Computed values

| formula | system | method | remark | result |
|---|---|---|---|---|
| SiO₂ film on the Si(111) substrate in model 2 | Si atom (bonded to 3 O at 1.62 to 1.64 Å and 1 Si at 2.31 Å; 1.3 Å into the amorphous SiO2 from the interface) in a stack | HSE06 ΔSCF | atoms' shifts narrowly missed their lab check; one small model of the interface; the frozen core made Si's shifts 12% too large in test molecules; includes this model's interface dipole | ΔBE(Si 2p) vs. the mean in the Si interior 2.80 eV |
| SiO2 on Si0.75Ge0.25(001) strained to Si | Si atom (bonded to 1 O at 1.67 Å and 2 Si at 2.39 to 2.40 Å; 1.4 Å from the defect's centre; 0.6 Å into the Si0.75Ge0.25 from the interface) at an O vacancy (charge 0; 0.2 Å into the Si0.75Ge0.25 from the interface) in a stack | HSE06 ΔSCF | atoms' shifts narrowly missed their lab check; one small model of the interface; the alloy is an ordered stand-in; the frozen core made Si's shifts 12% too large in test molecules | Si 2p XPS chemical shift relative to the average binding energy inside defect-free Si₀.₇₅Ge₀.₂₅ 1.34 eV |